Simulation summary

| Crystal | Symmetry | Method | net magnetic moment μ [μB per atom] |
|---|---|---|---|
| P$_{6}$S$_{3}$ | C2/c | r²SCAN+D4 | 0.00 |
| GaBe$_{2}$PTe$_{2}$ | P3m1 | r2SCAN | 0.00 |
| Ni$_{2}$ZrGe$_{2}$ | I4/mmm | r2SCAN | 0.00 |
| Ba$_{3}$IBr$_{2}$F$_{3}$ | P4/nmm | r2SCAN | 0.00 |
| CuGaBr4 | P-42c | PBE | 0.00 |
| Ba5PbP2 | C2/c | r²SCAN+rVV10 | 0.00 |
| Zn$_{2}$Ir$_{4}$CaGe$_{2}$ | Immm | r2SCAN | 0.00 |
| sulphohalite (Na$_{6}$S$_{2}$O$_{8}$ClF) | - | HSE06 | 0.00 |